Simulation summary

| crystal | symmetry | system | functional | remark | surface energy [J/m²] |
|---|---|---|---|---|---|
| ZrN(10-10) | P6_3/mmc, No. 194 | 11.0 Å film | DFT-LDA | - | 2.62 |
| LaPtGe(110) | I4_1md, No. 109 | 7.5 Å film | r²SCAN+SOC | doubtful: it includes the strain energy of another functional's geometry | 1.12 |
| MnCo(11-20) | P-6m2, No. 187 | 6.1 Å film | DFT (PBEsol) | doubtful | 3.88 |
| TiMo3CN(010) | Imm2, No. 44 | 4.2 Å film | DFT (PBEsol) | - | 2.17 |
| WMo2Si6(001) | C222, No. 21 | 19.9 Å film | optB88-vdW | doubtful: it includes the strain energy of another functional's geometry | 2.03 |
| zinc-blende GaSb(110) | - | 4.4 Å film | DFT-LDA | doubtful: it includes the strain energy of another functional's geometry | 0.56 |
| CuPt-ordered InP0.5As0.5(11-20) | R3m, No. 160 | 8.4 Å film | PBE+D4 | doubtful: it includes the strain energy of another functional's geometry | 0.70 |
| CaC2-type BaO2(001) | - | 13.7 Å film | r²SCAN+rVV10 | - | 0.47 |
| FeNi2(100) | I4/mmm, No. 139 | 6.3 Å film | DFT (PBE) | - | 2.31 |
| PtTe2 | P-3m1 | (10-10) surface, 3.5 Å film | SevenNet-l3i5 (machine-learned potential) | - | 0.23 |
| TiSi(010) | Cmmm, No. 65 | 6.2 Å film | MACE-MPA-0 (machine-learned potential) | - | 1.18 |
| half-Heusler NiMnSb(110) | - | 10.4 Å film | DFT (PBE) | - | 1.19 |